Calculated properties

Within r2SCAN+U, Cu6RhF12 in R-3 is found to have a worst-axis ρ_0λ of 264 ×10⁻¹⁶ Ω m² and a spin polarization of the current of -100 %.
RhPtSn2 in P-3m1 was studied in DFT (r2SCAN), where its worst-axis ρ_0λ equals 16.5 ×10⁻¹⁶ Ω m².
Within DFT (r2SCAN), SrNiSi2 in #166 is found to have a worst-axis ρ_0λ of 28.8 ×10⁻¹⁶ Ω m².
Within DFT (r2SCAN), ordered Mg0.5Zn0.5Al7 in #38 is found to have a worst-axis ρ_0λ of 8.12 ×10⁻¹⁶ Ω m².
LaSc2Ga6 in P6/mmm was studied in DFT (r2SCAN), where its worst-axis ρ_0λ equals 19.8 ×10⁻¹⁶ Ω m².
Within DFT (r2SCAN), Y2AgSi3 in Imm2 is found to have a worst-axis ρ_0λ of 33.6 ×10⁻¹⁶ Ω m².
HfAl2 in #141 was studied in DFT (r2SCAN), where its worst-axis ρ_0λ equals 37.7 ×10⁻¹⁶ Ω m².
YAu2Zn4 in #65 was studied in DFT (r2SCAN), where its worst-axis ρ_0λ equals 18.4 ×10⁻¹⁶ Ω m².
Within DFT (r2SCAN), Zr6RhP2 in #189 is found to have a worst-axis ρ_0λ of 21.1 ×10⁻¹⁶ Ω m².
Within DFT (r2SCAN), La2NiZrS5 in Cmc21 is found to have a worst-axis ρ_0λ of 896 ×10⁻¹⁶ Ω m².
Co4Rh3 in I4/mmm was studied in DFT (r2SCAN), where its worst-axis ρ_0λ equals 12.2 ×10⁻¹⁶ Ω m² and its spin polarization of the current equals 25 %.
Within DFT (r2SCAN), NbPdCu2 in Pmmn is found to have a worst-axis ρ_0λ of 23.0 ×10⁻¹⁶ Ω m².
Within DFT (r2SCAN), MnFeCo2 in #123 is found to have a worst-axis ρ_0λ of 15.0 ×10⁻¹⁶ Ω m² and a spin polarization of the current of 76 %.
Within DFT (r2SCAN), La2IrGa3 in Cm is found to have a worst-axis ρ_0λ of 35.4 ×10⁻¹⁶ Ω m².
Within DFT (r2SCAN), YNi5As2 in Immm is found to have a worst-axis ρ_0λ of 16.2 ×10⁻¹⁶ Ω m² and a spin polarization of the current of 46 %.
HfZr2NiRh2In3 in #38 was studied in DFT (r2SCAN), where its worst-axis ρ_0λ equals 83.8 ×10⁻¹⁶ Ω m².
Within DFT (r2SCAN), Ti3Si2 in #127 is found to have a worst-axis ρ_0λ of 18.0 ×10⁻¹⁶ Ω m².
YRh3As in #107 was studied in DFT (r2SCAN), where its worst-axis ρ_0λ equals 18.7 ×10⁻¹⁶ Ω m².
Within DFT (r2SCAN), ordered Hf2Ga0.5Al0.5C in #187 is found to have a worst-axis ρ_0λ of 59.2 ×10⁻¹⁶ Ω m².
MgIr2 in P63/mmc was studied in DFT (r2SCAN), where its worst-axis ρ_0λ equals 11.5 ×10⁻¹⁶ Ω m².
Within DFT (r2SCAN), ZrTi2V in #123 is found to have a worst-axis ρ_0λ of 15.4 ×10⁻¹⁶ Ω m².
Within r2SCAN+rVV10, CaP15 in #2 is found to have a worst-axis ρ_0λ of 114 ×10⁻¹⁶ Ω m².
La2YMg2 in #65 was studied in DFT (r2SCAN), where its worst-axis ρ_0λ equals 30.7 ×10⁻¹⁶ Ω m².
Within DFT (r2SCAN), Sr2Pd5In3 in Ibam is found to have a worst-axis ρ_0λ of 29.7 ×10⁻¹⁶ Ω m².